Computed values

* CH3CHOH adsorbed on Ru(0001) precovered with 1.3 dmbd per nm², 1.59 nm² cell, dmbd: 2,3-dimethylbutadiene: rev-vdW-DF2 r(O–H) within the adsorbate 0.98 Å